Calculated properties

HSE06 gives ordered FeSe1.5S0.5 in Pmn21 a calculated smallest direct gap of 2.09 eV.
r²SCAN predicts that NbPtO2 in P-6m2 has a calculated band-gap energy of 0.00 eV.
r2SCAN with the gap of HSE06, with independent particles predicts that Hf5Sc2O13 in R3 has a largest principal value of the long-wavelength refractive index n∞ of 2.08 and a single-oscillator energy E0 of 10.5 eV.
r2SCAN+rVV10 gives B4P4H16F4 in Cm a shear modulus μ of 5 GPa and a modulus of elasticity in tension of 14 GPa.
AMSET (on r2SCAN's bands) predicts that YSbO4 in P-1 (wavelength: 193, thickness: 1000, diameter: 30, bias: 2, gap: HSE06, bands: semilocal) has a photodiode electron mobility μn of 49.8 cm² V⁻¹ s⁻¹ and a mobility μp of holes in the photodiode material of 1.5 cm² V⁻¹ s⁻¹.
r2SCAN+U predicts that Mo2V4O15 in C2/m has a ρ_calc of 3.84 g/cc and a total DOS at the Fermi energy of 0.13 per eV per atom.
r²SCAN gives the (11-20) facet of ordered Ga0.25Al0.75As in P63mc a γ_surf of 0.73 J/m^2.
r²SCAN gives Ta5Pd3Se in P4/nmm a ρ_calc of 13.77 g/cc, a formation energy with respect to competing phases of 8 meV per atom, an energy of cohesion of 6.49 eV atom⁻¹ and a total DOS at the Fermi energy of 0.49 per eV per atom.